First-principles data

mBEEF run on Hf2TiZr6Ag3 (space group No. 65) finished: calculated Eg = 0.00 eV
LAK run on PdAg3 (space group No. 194) finished: calculated Eg = 0.00 eV
PBEsol run on Cs3KRb2Au3F3 (space group No. 8) finished: GH = 5.14 GPa, VRH Young's modulus = 13.86 GPa, polycrystalline Poisson's ratio ν (Hill average) = 0.347, longitudinal wave speed cL in a polycrystal = 1.975 km s⁻¹, polycrystalline transverse sound velocity = 0.955 km s⁻¹
r2SCAN run on BaTe (space group Pm-3m), -1% biaxial strain in the (001) plane finished: E_strained − E_unstrained = 2.467 meV per atom, average in-plane stress (tensile positive) = -0.959 GPa
HSE06 run on BaO2 (space group Immm) finished: calculated Eg = 4.00 eV
PBEsol run on Rb2AgInBr4 (space group No. 10) finished: polycrystalline transverse sound velocity = 1.196 km s⁻¹, Debye temperature from elastic wave velocities = 123.7 K
SevenNet-l3i5 (machine-learned potential) run on SrLaAg2Sb2 (space group No. 164) finished: GH = 17.83 GPa, VRH Young's modulus = 47.83 GPa, c11 = 93.28 GPa, c12 = 49.99 GPa, c13 = 35.16 GPa, c33 = 53.24 GPa
PBEsol run on ordered Ge0.125Si0.875 (space group No. 156), -1% (10-10) biaxial strain finished: E_strained − E_unstrained = 2.697 meV per atom, average in-plane stress (tensile positive) = -2.146 GPa
LDA run on As4O2Se3S (space group No. 1) (remark: doubtful: it includes the strain energy of another functional's geometry) finished: ΔEf = -0.48 eV/atom
r2SCAN run on LaAgSn (space group No. 216) finished: N(E) within ~0.2 eV of EF = 0.091 states/eV per atom, GH = 29.10 GPa, VRH Young's modulus = 76.14 GPa, c11 = 111.7 GPa, c12 = 43.36 GPa, c44 = 26.15 GPa
HSE06 run on inverse perovskite Ca3SnO, -0.75% (111) biaxial strain finished: frequency of the lowest Γ-point optical mode (negative values denote imaginary frequencies) = 112.5 cm⁻¹
HSE06 run on Mg3WAs3 (space group No. 63) finished: N(E) within ~0.4 eV of EF = 0.262 states/eV per atom